- CaCu7O12 (space group Im-3), neutral C interstitial, 40-atom cell: DFT (LDA) density of states N(E) averaged over approximately EF ± 0.4 eV 0.424 states/eV per atom
- SrNi2ZnF8 (space group Cmmm), H-on-F substitution (next to 2 Ni and 1 Zn), on 1 of 32 sublattice sites: DFT-PBEsol energy of substitution 3.71 eV
- inverse spinel NiFe2O4 (space group Imma), Au-on-Ni substitution, on 1 of 4 sublattice sites: r2SCAN+rVV10 net spin magnetisation per cell 45 Bohr magnetons, largest local spin magnetic moment μ_spin 4.070 Bohr magnetons
- WP2 (space group C2/m), Sb substituting for P (6-fold site), 1 in 24: hybrid DFT (HSE06) density of states N(E) averaged over approximately EF ± 0.4 eV 0.215 states/eV per atom
- TiSn2S6, free-standing 2D crystal: DFT (r2SCAN) conduction band minimum below the vacuum level 6.24 eV
- CuAlF6 (space group R-3), (11-20) face, thickness t = 7.3 Å: DFT (r2SCAN) magnetic moment 0.08 Bohr magnetons per atom
- Ca5Pd4Ag (space group P4/mmm), (110) face, thickness t = 9.9 Å: hybrid DFT (HSE06) density of states N(E) averaged over approximately EF ± 0.2 eV 0.310 states/eV per atom
- MgCd3Te4 (space group Amm2), Cu-on-Cd substitution (site 1 of 2), on 1 of 12 sublattice sites: PET-OMAD-S (machine-learned potential) energy of substitution 1.00 eV